{"formula": "2H-NiBaO3(10-10) slab", "xc": "the study of adsorption in HSE06 (starting from r2SCAN's structures)", "H2O adsorption energy (HSE06) [eV]": -0.84, "NH3 adsorption energy (HSE06) [eV]": -0.51, "H2O adsorption energy minus NH3 adsorption energy with the HSE06 hybrid functional [eV]": -0.33}
{"formula": "Ruddlesden-Popper Fe2Sr3O6(001) slab", "xc": "the study of adsorption in HSE06 (starting from r2SCAN's structures)", "H2O adsorption energy (HSE06) [eV]": -0.71, "NH3 adsorption energy (HSE06) [eV]": -0.51, "H2O adsorption energy minus NH3 adsorption energy with the HSE06 hybrid functional [eV]": -0.20}
{"formula": "Ti2Si2O7", "sg": "C2/m", "case": "(110) surface", "xc": "the study of adsorption in HSE06 (starting from r2SCAN's structures)", "H2O adsorption energy (HSE06) [eV]": -0.90, "H2O adsorption energy minus NH3 adsorption energy with the HSE06 hybrid functional [eV]": 0.15}
{"formula": "inverse trirutile WCr2O6(001) slab", "xc": "the study of adsorption in HSE06 (starting from r2SCAN's structures)", "H2O adsorption energy (HSE06) [eV]": -1.27, "NH3 adsorption energy (HSE06) [eV]": -1.28, "H2O adsorption energy minus NH3 adsorption energy with the HSE06 hybrid functional [eV]": 0.01}
{"formula": "Sr2B2O5(001) slab", "sg": "#14", "xc": "the study of adsorption in HSE06 (starting from r2SCAN's structures)", "H2O adsorption energy (HSE06) [eV]": -0.59, "NH3 adsorption energy (HSE06) [eV]": -0.46, "H2O adsorption energy minus NH3 adsorption energy with the HSE06 hybrid functional [eV]": -0.13}
{"formula": "bismuth scandium sulfide BiScS3", "sg": "#161", "case": "(11-20) surface plane, slab: large", "xc": "the study of adsorption in HSE06 (starting from r2SCAN+rVV10's structures)", "H2O adsorption energy (HSE06) [eV]": -1.17}
{"formula": "α-V2Mg2O7(010) slab", "xc": "the study of adsorption in HSE06 (starting from r2SCAN's structures)", "H2O adsorption energy (HSE06) [eV]": -0.86, "NH3 adsorption energy (HSE06) [eV]": -0.93, "H2O adsorption energy minus NH3 adsorption energy with the HSE06 hybrid functional [eV]": 0.06}
{"formula": "manganese indium oxide Mn2In2O7", "sg": "#227", "case": "(211) surface plane", "xc": "the study of adsorption in HSE06 (starting from r2SCAN's structures)", "H2O adsorption energy (HSE06) [eV]": -1.21}
{"formula": "Co2Te3O8(111) slab", "sg": "#15", "xc": "the study of adsorption in HSE06 (starting from r2SCAN's structures)", "H2O adsorption energy (HSE06) [eV]": -0.75, "NH3 adsorption energy (HSE06) [eV]": -0.84, "H2O adsorption energy minus NH3 adsorption energy with the HSE06 hybrid functional [eV]": 0.09}
{"formula": "PtCuSbS2(010) slab", "sg": "#36", "case": "slab: large", "xc": "the study of adsorption in HSE06 (starting from r2SCAN+rVV10's structures)", "H2O adsorption energy (HSE06) [eV]": -0.41}
{"formula": "ilmenite-type VCuO3(0001) slab", "sg": "#148", "case": "slab: large", "xc": "the study of adsorption in HSE06 (starting from r2SCAN's structures)", "H2O adsorption energy (HSE06) [eV]": -0.58, "NH3 adsorption energy (HSE06) [eV]": -0.97, "H2O adsorption energy minus NH3 adsorption energy with the HSE06 hybrid functional [eV]": 0.39}
{"formula": "SnGe3O8(011) slab", "sg": "#71", "xc": "the study of adsorption in HSE06 (starting from r2SCAN's structures)", "H2O adsorption energy (HSE06) [eV]": -1.41}
{"formula": "ZrAg2TeO6(11-23) slab", "sg": "#148", "xc": "the study of adsorption in HSE06 (starting from r2SCAN's structures)", "H2O adsorption energy (HSE06) [eV]": -0.77, "NH3 adsorption energy (HSE06) [eV]": -0.93, "H2O adsorption energy minus NH3 adsorption energy with the HSE06 hybrid functional [eV]": 0.16}
{"formula": "zinc scandium gallium oxide Zn3ScGaO6", "sg": "#160", "case": "(11-20) surface plane", "xc": "the study of adsorption in HSE06 (starting from r2SCAN's structures)", "H2O adsorption energy (HSE06) [eV]": -1.32}
{"formula": "brannerite-type V2CdO6(10-1) slab", "xc": "the study of adsorption in HSE06 (starting from r2SCAN's structures)", "H2O adsorption energy (HSE06) [eV]": -0.51, "NH3 adsorption energy (HSE06) [eV]": -0.74, "H2O adsorption energy minus NH3 adsorption energy with the HSE06 hybrid functional [eV]": 0.23}